First-principles data

indium zinc oxide (amorphous, 1 In per 3 Zn), Zn atom (bonded to 3 O at 1.88 to 1.92 Å), quenched sample no. 6, free of defects | HSE06 on r2SCAN geometries (remark: such values missed their lab check; a learned potential made the glass) | QCC C_Q for Zn-67 55.8 MHz
amorphous mixed oxide of indium, gallium and zinc in the atomic proportions 3:1:1, Zn atom (bonded to 3 O at 1.87 to 1.90 Å), quenched sample no. 5, free of defects | DFT-r2SCAN (remark: such values missed their lab check; a learned potential made the glass) | QCC C_Q for Zn-67 54.3 MHz | asymmetry parameter of the nuclear quadrupole interaction 0.13
indium zinc oxide (amorphous, 1 In per 1 Zn), Zn atom (bonded to 4 O; 1.99 Å from the defect) at an O vacancy (charge +2; the missing O was bonded to 1 In and 2 Zn; nearest metals Zn at 2.0 Å, Zn at 2.1 Å, In at 2.2 Å, Zn at 3.4 Å and Zn at 3.6 Å) | LAK on r2SCAN geometries (remark: such values missed their lab check; a learned potential made the glass) | QCC C_Q for Zn-67 13.6 MHz
amorphous mixed oxide of indium, gallium and zinc in the atomic proportions 1:3:6, Zn atom (bonded to 4 O; 3.86 Å from the defect) at interstitial H (charge -1; as H on metal; nearest metals Zn at 1.6 Å, Zn at 1.8 Å, Ga at 2.5 Å, Zn at 3.1 Å and Zn at 3.3 Å) | DFT-r2SCAN (remark: such values missed their lab check; a learned potential made the glass; usually not the lowest form at this charge) | QCC C_Q for Zn-67 -17.4 MHz | asymmetry parameter of the nuclear quadrupole interaction 0.68
gallium zinc oxide (amorphous, 2 Ga per 1 Zn), Zn atom (bonded to 4 O; 3.74 Å from the defect) at interstitial H (charge -1; as a hydroxyl; nearest metals Zn at 2.3 Å, Ga at 2.4 Å, Ga at 2.5 Å, Ga at 2.7 Å and Ga at 2.8 Å) | HSE06 on r2SCAN geometries (remark: such values missed their lab check; a learned potential made the glass; metals trap two of the electrons; includes a lasting rearrangement of the glass) | QCC C_Q for Zn-67 21.6 MHz
amorphous In-Ga-Zn oxide (In:Ga:Zn = 1:1:4), Zn atom (bonded to 4 O; 1.83 Å from the defect) at an O vacancy (charge +2; the missing O was bonded to 1 In and 3 Zn; nearest metals Zn at 1.8 Å, Zn at 2.0 Å, Zn at 2.2 Å, In at 2.4 Å and Ga at 3.5 Å) | HSE06 on r2SCAN geometries (remark: such values missed their lab check; a learned potential made the glass) | QCC C_Q for Zn-67 18.4 MHz
amorphous InGaZnO4 (cooled at 3 K/ps), Zn atom (bonded to 5 O; 2.26 Å from the defect) at an O vacancy with one H 3.7 Å away (charge -1; as H on metal; the missing O was bonded to 1 In, 1 Ga and 2 Zn; the metals nearest to the vacant site are Ga at 1.2 Å, Ga at 1.7 Å, Ga at 2.8 Å, Zn at 3.0 Å and In at 3.3 Å) | HSE06 on r2SCAN geometries (remark: such values missed their lab check; a learned potential made the glass; it may ionize in a larger cell; metals trap two of the electrons, and in HSE06 such forms are almost never as stable as charge +1; the sign means little, as η is near 1) | QCC C_Q for Zn-67 -18.9 MHz
indium zinc oxide (amorphous, 1 In per 5 Zn), Zn atom (bonded to 4 O; 3.07 Å from the defect) at interstitial H (charge -1; as H on metal; nearest metals Zn at 1.7 Å, Zn at 1.8 Å, Zn at 2.2 Å, Zn at 2.7 Å and Zn at 2.7 Å) | LAK on r2SCAN geometries (remark: such values missed their lab check; a learned potential made the glass; usually not the lowest form at this charge) | QCC C_Q for Zn-67 -6.6 MHz
indium zinc oxide (amorphous, 1 In per 2 Zn), Zn atom (bonded to 4 O; 2.99 Å from the defect) at an O vacancy holding two H (charge 0; as two H on metals; the missing O was bonded to 1 In and 3 Zn; nearest metals Zn at 1.8 Å, In at 1.8 Å, Zn at 2.2 Å, Zn at 2.7 Å and In at 3.2 Å) | LAK on r2SCAN geometries (remark: such values missed their lab check; a learned potential made the glass) | QCC C_Q for Zn-67 -12.9 MHz
gallium zinc oxide (amorphous, 1 Ga per 2 Zn), Zn atom (bonded to 4 O at 1.94 to 2.02 Å) (the higher in coupling of 2 such), quenched sample no. 7, free of defects | DFT-r2SCAN (remark: such values missed their lab check; a learned potential made the glass) | QCC C_Q for Zn-67 25.6 MHz | asymmetry parameter of the nuclear quadrupole interaction 0.34
amorphous mixed oxide of indium, gallium and zinc in the atomic proportions 2:1:3, Zn atom (bonded to 5 O; 2.98 Å from the defect) at interstitial H (charge -1; as H on metal; nearest metals Zn at 1.7 Å, Ga at 1.8 Å, In at 2.6 Å, Ga at 3.0 Å and Zn at 3.0 Å) | HSE06 on r2SCAN geometries (remark: such values missed their lab check; a learned potential made the glass; usually not the lowest form at this charge) | QCC C_Q for Zn-67 12.1 MHz
gallium zinc oxide (amorphous, 1 Ga per 5 Zn), Zn atom (bonded to 4 O at 1.90 to 2.05 Å), quenched sample no. 5, free of defects | HSE06 on r2SCAN geometries (remark: such values missed their lab check; a learned potential made the glass) | QCC C_Q for Zn-67 25.1 MHz
amorphous mixed oxide of indium, gallium and zinc in the atomic proportions 5:1:3, Zn atom (bonded to 4 O; 3.54 Å from the defect) at an O vacancy holding one H (charge +1; as H on metal; the missing O was bonded to 2 In and 2 Zn; nearest metals Zn at 1.9 Å, Zn at 2.0 Å, In at 2.2 Å, In at 2.4 Å and Ga at 3.3 Å) | DFT-r2SCAN (remark: such values missed their lab check; a learned potential made the glass) | QCC C_Q for Zn-67 17.5 MHz | asymmetry parameter of the nuclear quadrupole interaction 0.57
amorphous In-Ga-Zn oxide (In:Ga:Zn = 1:2:1), Zn atom (bonded to 4 O; 2.74 Å from the defect) at an O vacancy (charge +2; the missing O was bonded to 1 In and 2 Ga; nearest metals In at 2.4 Å, Ga at 2.4 Å, Zn at 2.7 Å, Zn at 2.8 Å and Zn at 3.0 Å) | HSE06 on r2SCAN geometries (remark: such values missed their lab check; a learned potential made the glass) | QCC C_Q for Zn-67 14.2 MHz
indium zinc oxide (amorphous, 5 In per 1 Zn), Zn atom (bonded to 4 O; 3.99 Å from the defect) at an O vacancy with one H 3.7 Å away (charge -1; as H on metal; the missing O was bonded to 3 In; the metals nearest to the vacant site are In at 1.9 Å, In at 2.0 Å, In at 2.4 Å, In at 2.7 Å and Zn at 4.0 Å) | HSE06 on r2SCAN geometries (remark: such values missed their lab check; a learned potential made the glass; the structure isn't a minimum in HSE06; it may ionize in a larger cell; metals trap two of the electrons, and in HSE06 such forms are almost never as stable as charge +1) | QCC C_Q for Zn-67 -19.6 MHz
gallium zinc oxide (amorphous, 1 Ga per 1 Zn), Zn atom (bonded to 4 O; 3.79 Å from the defect) at interstitial H (charge +1; as a hydroxyl; nearest metals Zn at 2.2 Å, Ga at 2.3 Å, Zn at 2.4 Å, Zn at 2.6 Å and Ga at 2.6 Å) | DFT-r2SCAN (remark: such values missed their lab check; a learned potential made the glass) | QCC C_Q for Zn-67 13.4 MHz | asymmetry parameter of the nuclear quadrupole interaction 0.46
amorphous mixed oxide of indium, gallium and zinc in the atomic proportions 4:1:1, Zn atom (bonded to 5 O at 1.96 to 2.34 Å), quenched sample no. 6, free of defects | HSE06 on r2SCAN geometries (remark: such values missed their lab check; a learned potential made the glass) | QCC C_Q for Zn-67 -16.1 MHz
amorphous mixed oxide of indium, gallium and zinc in the atomic proportions 1:3:2, Zn atom (bonded to 5 O and 1 H; to 5 O without the defect; 2.07 Å from the defect) at an O vacancy holding two H (charge +2; as one H on metal and a hydroxyl; the missing O was bonded to 2 Ga and 2 Zn; nearest metals Zn at 1.5 Å, Ga at 1.9 Å, Zn at 2.2 Å, Ga at 2.3 Å and Ga at 3.3 Å) | DFT-r2SCAN (remark: such values missed their lab check; a learned potential made the glass) | QCC C_Q for Zn-67 18.9 MHz | asymmetry parameter of the nuclear quadrupole interaction 0.14
indium zinc oxide (amorphous, 2 In per 1 Zn), Zn atom (bonded to 4 O; 2.14 Å from the defect) at interstitial H (charge -1; as a hydroxyl; nearest metals Zn at 2.1 Å, Zn at 2.4 Å, In at 2.7 Å, In at 2.8 Å and In at 2.9 Å) | LAK on r2SCAN geometries (remark: such values missed their lab check; a learned potential made the glass; it may ionize in a larger cell; metals trap two of the electrons, and in HSE06 such forms are almost never as stable as charge +1) | QCC C_Q for Zn-67 36.9 MHz
amorphous mixed oxide of indium, gallium and zinc in the atomic proportions 5:1:6, Zn atom (bonded to 4 O and 1 H; to 5 O without the defect; 1.95 Å from the defect) at an O vacancy with one H 3.3 Å away (charge -1; as H on metal; the missing O was bonded to 2 In and 2 Zn; the metals nearest to the vacant site are In at 1.6 Å, Zn at 1.8 Å, Zn at 2.0 Å, Zn at 2.3 Å and Zn at 3.6 Å) | LAK on r2SCAN geometries (remark: such values missed their lab check; a learned potential made the glass; it may ionize in a larger cell; metals trap two of the electrons, and in HSE06 such forms are almost never as stable as charge +1) | QCC C_Q for Zn-67 -20.4 MHz
amorphous mixed oxide of indium, gallium and zinc in the atomic proportions 1:4:1, Zn atom (bonded to 4 O at 1.92 to 2.08 Å), quenched sample no. 6, free of defects | DFT-r2SCAN (remark: such values missed their lab check; a learned potential made the glass) | QCC C_Q for Zn-67 -23.3 MHz | asymmetry parameter of the nuclear quadrupole interaction 0.79